Simulation summary

Task: estimate the DFT-HSE06 result for the point defect Y_{Zr} in ZrO₂ (P4₂/nmc, No. 137) (with the pure elements as reservoirs) (remark: a hybrid suits this metal reservoir poorly; not checked against measurements).
Answer: energy of formation for net charge +1 with the electron chemical potential at the VBM 0.41 eV